Calculated properties

| crystal | symmetry | case | functional | result |
|---|---|---|---|---|
| beta-Ga2O3 | C2/m | Pt on Ga's site, charge 0, spin 1/2, on the Ga site with 6 O at a mean 2.00 Å, about C1 symmetry | PBEsol on HSE06 geometries | net spin on all the Ga atoms 0.02 electrons; net spin on all the O atoms 0.41 electrons; net spin on all the Pt atoms 0.57 electrons |
| zincblende gallium(III) phosphide | - | Si at the Ga position paired with a vacancy on the Ga sublattice, charge -1, spin 1/2, about C1 symmetry | r2SCAN on HSE06 geometries | net spin on all the Ga atoms 0.08 electrons; net spin on all the P atoms 0.92 electrons; net spin on all the Si atoms 0.00 electrons |